At the r²SCAN+SOC level, the point defect Pd_Cu in Ba₂CuO₃ (barium copper oxide) (Immm) (1 out of 5) (remark: doubtful: it includes the strain energy of another functional's geometry) shows a substitution energy of -0.26 eV.
According to PBEsol, the point defect Zr_Ta (site 2 of 2) in GaTa₄GeC₂ (P6̄m2) (1 out of 16) has an electronic density of states near the Fermi level (within about 0.4 eV) of 0.407 states/eV per atom.